crystal, space group, theory, average volume per atom [Å3/atom]
SrClI, C2/m, rVV10, 36